- In-Ga-Zn oxide (amorphous, 5:1:6 metal atomic ratio), O atom (bonded to 1 In, 1 Ga and 2 Zn; 3.97 Å from the defect) at interstitial H (charge -1; as a hydroxyl; nearest metals Zn at 2.4 Å, Zn at 2.4 Å, Zn at 2.4 Å, Ga at 2.6 Å and In at 2.7 Å): LAK on r2SCAN geometries (remark: such values missed their lab check; a learned potential made the glass; it may ionize in a larger cell; metals trap two of the electrons, and in HSE06 such forms are almost never as stable as charge +1; includes a lasting rearrangement of the glass) oxygen-17 quadrupolar coupling C_Q -2.58 MHz